Within r2SCAN on r2SCAN+rVV10 geometries, a free-standing (100) film of 6 cation layers cut from polar orthorhombic (Pca21) ZrO2 (polar axis c, with 1 × (O added as a peroxide) on each face per 26 Å² cell) (remark: not checked against measurements) is found to have an energy of the uncleaved crystal above the bulk monoclinic phase (space group P21/c) of 50.0 meV per cation.
the gas-phase reaction BH2N(C(CH3)(NCH3))(CH3) → BHN(C(CH3)(NCH3))(CH3) + H was studied in a collision-limit estimate on CCSD(T)//PBE0-D3(BJ) with Lindemann falloff (remark: not checked against measurements), where its log10 of an upper bound on the rate constant in s⁻¹ at 300 °C, in 100 Pa of N2 equals -15.9.
Within LAK on r2SCAN geometries, an O atom (neighbours Zn at 2.10 Å (which has 4 O), In at 2.10 Å (5 O), In at 2.15 Å (5 O); 3.13 Å from the defect) at an O vacancy (charge +1; the missing O was bonded to 4 In; nearest metals In at 1.7 Å, In at 2.4 Å, In at 2.5 Å, In at 2.8 Å and Zn at 3.6 Å) in amorphous ternary oxide containing indium and zinc in a mole ratio of 2 to 1 (remark: not checked against measurements; a learned potential made the glass; it may ionize in a larger cell; this form is never the stable one in HSE06) is found to have a ¹⁷O Fermi contact term of -59.6 MHz, a principal ¹⁷O HFCC (smallest in magnitude) of -47.1 MHz, a principal ¹⁷O hyperfine coupling constant of intermediate magnitude of -47.4 MHz and a principal value of A(¹⁷O) with the largest magnitude of -84.2 MHz.
Within HISS, V_O defect in the interface region of a-HfO2 on a-InGaZnO4 (0.5 Å into the amorphous InGaZnO4 from interface 2, total charge 0, reaction: the O vacancy + H2 → 2 H on its cations) (remark: one path at one site in one model; the H2 is bound to the site; the reactants have a lower arrangement; not checked against measurements) is found to have an Ea (forward) of 0.08 eV and a reaction energy, ΔE of -0.86 eV.